Computed values

Crystal; Symmetry; Case; Functional; Surface energy γ [J m⁻²]
Rb2BaAu4; R-3m; (0001) surface; r²SCAN; 0.07
BiCu2SbS4(103) surface; Pmn21; -; r²SCAN+D4; 0.46